Calculations on TaNbGe in I4mm with PET-OMat-S (machine-learned potential) yield a K0 of 173 GPa.